crystal; symmetry; case; functional; ΔE_sub [eV]
monoclinic BaYF₅; #15; lanthanum dopant on an yttrium site, 1 of 4 replaced; AM05; 0.30